With r2SCAN+rVV10, we obtain for monoclinic As3SI7 (Cm, monoclinic) a field gradient Vzz (S) of -10.2 ×10²¹ V/m², a field gradient's asymmetry (S) of 0.66, a quadrupole coupling size (S) of 17.1 MHz and a highest NQR line (S) of 9.14 MHz.
Calculations on La2TiPt4Ga3 (P-4m2) with DFT (r2SCAN) yield a field gradient Vzz (La) of 6.50 ×10²¹ V/m², a field gradient's asymmetry (La) of 0.37, a quadrupole coupling size (La) of 32.4 MHz, a highest NQR line (La) of 6.84 MHz, a field gradient Vzz (Ti) of 0.97 ×10²¹ V/m² and a field gradient's asymmetry (Ti) of 0.00.
Calculations on triclinic TiPd3Au (P-1, triclinic) with DFT (r2SCAN) yield a field gradient Vzz (Ti) of -1.29 ×10²¹ V/m², a field gradient's asymmetry (Ti) of 0.53, a quadrupole coupling size (Ti) of 7.71 MHz and a highest NQR line (Ti) of 1.60 MHz.
Calculations on hexagonal TbMn6Sn6 (P6/mmm, hexagonal) with DFT (r2SCAN) yield a field gradient Vzz (Mn) of -2.48 ×10²¹ V/m², a field gradient's asymmetry (Mn) of 0.06, a quadrupole coupling size (Mn) of 19.8 MHz and a highest NQR line (Mn) of 5.94 MHz.
With DFT (r2SCAN), we obtain for rhombohedral Ta2V3Al (R-3m, rhombohedral) a field gradient Vzz (Ta) of -2.77 ×10²¹ V/m², a field gradient's asymmetry (Ta) of 0.00, a quadrupole coupling size (Ta) of 212 MHz, a highest NQR line (Ta) of 45.5 MHz, a field gradient Vzz (V) of 3.81 ×10²¹ V/m² and a field gradient's asymmetry (V) of 0.10.
Calculations on monoclinic Tl5SbSe6 (C2/m, monoclinic) with r2SCAN+rVV10 yield a field gradient Vzz (Sb) of 1.53 ×10²¹ V/m², a field gradient's asymmetry (Sb) of 0.03, a quadrupole coupling size (Sb) of 20.1 MHz and a highest NQR line (Sb) of 6.04 MHz.
Calculations on tetragonal La2NiPd3Ge4 (P-4m2, tetragonal) with DFT (r2SCAN) yield a field gradient Vzz (La) of 3.48 ×10²¹ V/m², a field gradient's asymmetry (La) of 0.03, a quadrupole coupling size (La) of 17.3 MHz, a highest NQR line (La) of 3.71 MHz, a field gradient Vzz (Ni) of -0.08 ×10²¹ V/m² and a field gradient's asymmetry (Ni) of 0.00.
Calculations on orthorhombic PdSe8Cl2 (Pbca, orthorhombic) with r2SCAN+rVV10 yield a field gradient Vzz (Cl) of 16.4 ×10²¹ V/m², a field gradient's asymmetry (Cl) of 0.15, a quadrupole coupling size (Cl) of 32.5 MHz and a highest NQR line (Cl) of 16.3 MHz.
With DFT (r2SCAN), we obtain for monoclinic HfTi2TaN4 (P2/m, monoclinic) a field gradient Vzz (Hf) of 1.83 ×10²¹ V/m², a field gradient's asymmetry (Hf) of 0.84, a quadrupole coupling size (Hf) of 149 MHz, a highest NQR line (Hf) of 29.6 MHz, a field gradient Vzz (Ta) of 1.65 ×10²¹ V/m² and a field gradient's asymmetry (Ta) of 0.83.
Calculations on Ba2HoCu3O6 (P4/mmm) with r2SCAN+U yield a field gradient Vzz (Ba) of 14.4 ×10²¹ V/m², a field gradient's asymmetry (Ba) of 0.00, a quadrupole coupling size (Ba) of 82.2 MHz and a highest NQR line (Ba) of 41.1 MHz.
Calculations on tetragonal Rh4PdPt5 (P4/mmm, tetragonal) with DFT (r2SCAN) yield a field gradient Vzz (Pd) of 0.45 ×10²¹ V/m², a field gradient's asymmetry (Pd) of 0.00, a quadrupole coupling size (Pd) of 7.19 MHz and a highest NQR line (Pd) of 2.16 MHz.
With DFT (r2SCAN), we obtain for monoclinic ZrTi2Ni2Pd2As4 (Pm, monoclinic) a field gradient Vzz (Zr) of -5.18 ×10²¹ V/m², a field gradient's asymmetry (Zr) of 0.86, a quadrupole coupling size (Zr) of 22.0 MHz and a highest NQR line (Zr) of 5.97 MHz.
Calculations on orthorhombic K2LiLuBi2 (Ibam, orthorhombic) with r2SCAN+rVV10 yield a field gradient Vzz (K) of -0.31 ×10²¹ V/m², a field gradient's asymmetry (K) of 0.52, a quadrupole coupling size (K) of 0.448 MHz, a highest NQR line (K) of 0.234 MHz, a field gradient Vzz (Li) of 0.052 ×10²¹ V/m² and a field gradient's asymmetry (Li) of 0.96.
Calculations on ErNiGa (Pnma) with DFT (r2SCAN) yield a field gradient Vzz (Ni) of 4.21 ×10²¹ V/m², a field gradient's asymmetry (Ni) of 0.45, a quadrupole coupling size (Ni) of 16.5 MHz, a highest NQR line (Ni) of 8.52 MHz, a field gradient Vzz (Ga) of 5.92 ×10²¹ V/m² and a field gradient's asymmetry (Ga) of 0.06.
Calculations on Sc2Cr4Zn3C3 (C2/c) with DFT (r2SCAN) yield a field gradient Vzz (Sc) of 2.11 ×10²¹ V/m², a field gradient's asymmetry (Sc) of 0.60, a quadrupole coupling size (Sc) of 11.2 MHz and a highest NQR line (Sc) of 2.31 MHz.
With DFT (r2SCAN), we obtain for orthorhombic V6Cr5Ni (Immm, orthorhombic) a field gradient Vzz (Ni) of 0.93 ×10²¹ V/m², a field gradient's asymmetry (Ni) of 0.06, a quadrupole coupling size (Ni) of 3.65 MHz and a highest NQR line (Ni) of 1.82 MHz.
With DFT (r2SCAN), we obtain for tetragonal Ho2Ni2Sn (P4/mbm, tetragonal) a field gradient Vzz (Ni) of 8.06 ×10²¹ V/m², a field gradient's asymmetry (Ni) of 0.28, a quadrupole coupling size (Ni) of 31.6 MHz, a highest NQR line (Ni) of 16.0 MHz, a field gradient Vzz (Sn) of 10.2 ×10²¹ V/m² and a field gradient's asymmetry (Sn) of 0.00.
With r2SCAN+U, we obtain for trigonal TlGaUCl6 (P-31c, trigonal) a field gradient Vzz (Tl) of 2.15 ×10²¹ V/m², a field gradient's asymmetry (Tl) of 0.00, a field gradient Vzz (Ga) of 0.73 ×10²¹ V/m², a field gradient's asymmetry (Ga) of 0.00, a quadrupole coupling size (Ga) of 3.04 MHz and a highest NQR line (Ga) of 1.52 MHz.
With DFT (r2SCAN), we obtain for ZrPd2In2 (Pmmn) a field gradient Vzz (Zr) of -6.41 ×10²¹ V/m², a field gradient's asymmetry (Zr) of 0.55, a quadrupole coupling size (Zr) of 27.3 MHz and a highest NQR line (Zr) of 7.77 MHz.
Calculations on monoclinic Mg4PdBi (C2/c, monoclinic) with DFT (r2SCAN) yield a field gradient Vzz (Pd) of -11.9 ×10²¹ V/m², a field gradient's asymmetry (Pd) of 0.31, a quadrupole coupling size (Pd) of 190 MHz, a highest NQR line (Pd) of 55.9 MHz, a field gradient Vzz (Bi) of -25.0 ×10²¹ V/m² and a field gradient's asymmetry (Bi) of 0.65.
Calculations on rhombohedral YFeCo2 (R-3m, rhombohedral) with DFT (r2SCAN) yield a field gradient Vzz (Co) of 4.68 ×10²¹ V/m², a field gradient's asymmetry (Co) of 0.40, a quadrupole coupling size (Co) of 47.5 MHz and a highest NQR line (Co) of 10.0 MHz.
Calculations on orthorhombic BaZn2F7 (Cmmm, orthorhombic) with DFT (r2SCAN) yield a field gradient Vzz (Ba) of 11.6 ×10²¹ V/m², a field gradient's asymmetry (Ba) of 0.82, a quadrupole coupling size (Ba) of 66.3 MHz, a highest NQR line (Ba) of 36.6 MHz, a field gradient Vzz (Zn) of 1.18 ×10²¹ V/m² and a field gradient's asymmetry (Zn) of 0.87.
Calculations on tetragonal CaMg14MnO16 (P4/mmm, tetragonal) with r2SCAN+U yield a field gradient Vzz (Ca) of -3.76 ×10²¹ V/m², a field gradient's asymmetry (Ca) of 0.00, a quadrupole coupling size (Ca) of 3.71 MHz, a highest NQR line (Ca) of 0.795 MHz, a field gradient Vzz (Mn) of -0.77 ×10²¹ V/m² and a field gradient's asymmetry (Mn) of 0.00.
Calculations on BaCu2Al2 (I4/mmm) with DFT (r2SCAN) yield a field gradient Vzz (Ba) of -4.07 ×10²¹ V/m², a field gradient's asymmetry (Ba) of 0.00, a quadrupole coupling size (Ba) of 23.2 MHz, a highest NQR line (Ba) of 11.6 MHz, a field gradient Vzz (Cu) of 1.37 ×10²¹ V/m² and a field gradient's asymmetry (Cu) of 0.00.